Calculated properties

When SiF<sub>4</sub> on AlN(0001), top Al atoms three-quarters NH<sub>2</sub>-terminated and one-quarter NH<sub>3</sub>-terminated (molecular adsorbate, areal density 1.00 nm⁻²) is calculated with rev-vdW-DF2//r²SCAN+rVV10 (remark: not checked against measurements; the slab has an unscreened polarization field), the adsorption energy (negative if bound) is -0.24 eV.